DFT results

According to HSE06 on r²SCAN geometries, an O atom (bonded to 2 In and 2 Zn at 1.92 to 2.21 Å) in amorphous InGaZnO4 quenched at 270 K/ps (non-defective cell, melt-quench realization 3) (remark: such values missed their lab check; a learned potential made the glass) has an oxygen-17 quadrupolar coupling C_Q of 3.83 MHz.
According to HSE06 on r²SCAN geometries, an O atom (bonded to 2 Ga and 1 Zn; to 1 Ga and 3 Zn without the defect; 1.91 Å from the defect) at an O vacancy holding two H (charge +2; as one H on metal and a hydroxyl; the missing O was bonded to 2 Ga and 1 Zn; nearest metals Ga at 1.4 Å, Zn at 1.9 Å, Ga at 2.3 Å, Zn at 3.6 Å and Zn at 3.6 Å) in amorphous ternary oxide containing gallium and zinc in a mole ratio of 1 to 5 (remark: such values missed their lab check; a learned potential made the glass; includes a lasting rearrangement of the glass) has an oxygen-17 quadrupolar coupling C_Q of 4.69 MHz.
According to HSE06 on r²SCAN geometries, an O atom (neighbours Zn at 1.91 Å (which has 4 O), Ga at 2.00 Å (5 O), Zn at 2.06 Å (5 O), In at 2.18 Å (5 O); 2.69 Å from the defect) at interstitial H (charge -1; as H on metal; nearest metals In at 1.9 Å, In at 1.9 Å, Zn at 3.0 Å, Ga at 3.3 Å and In at 3.4 Å) in amorphous In-Ga-Zn oxide (In:Ga:Zn = 2:2:1) (remark: such values missed their lab check; a learned potential made the glass; usually not the lowest form at this charge) has an oxygen-17 quadrupolar coupling C_Q of 2.22 MHz and an asymmetry parameter η of the electric field gradient tensor of 0.41.
According to HSE06 on r²SCAN geometries, an O atom (bonded to 2 In, 1 Ga and 1 Zn; 3.86 Å from the defect) at interstitial H (charge +1; as a hydroxyl; nearest metals Zn at 2.2 Å, Zn at 2.6 Å, In at 2.6 Å, In at 2.7 Å and In at 2.8 Å) in amorphous In-Ga-Zn-O (In:Ga:Zn = 4:2:3) (remark: such values missed their lab check; a learned potential made the glass) has an oxygen-17 quadrupolar coupling C_Q of -2.37 MHz.